HSE06 + SOC gives electrons in SrGa2Sb2O7 (R32) a maximum S²σ/τ at 300 K of 15 ×10¹⁰ W/(m K² s), a maximum S²σ/τ at 600 K of 28 ×10¹⁰ W/(m K² s) and a maximum S²σ/τ at 900 K of 38 ×10¹⁰ W/(m K² s).

HSE06 + SOC gives electrons in MgPtF6 (R-3) a maximum S²σ/τ at 300 K of 17 ×10¹⁰ W/(m K² s), a maximum S²σ/τ at 600 K of 20 ×10¹⁰ W/(m K² s) and a maximum S²σ/τ at 900 K of 17 ×10¹⁰ W/(m K² s).